CuNi7Ta16O48 (space group P-1) was studied in HSE06, where its volume equals 11.3 Å³ per atom.

Within DD-RSH-CAM with spin-orbit coupling, RbAg3Te2 (space group C2/m) is found to have a calculated band gap of 1.16 eV.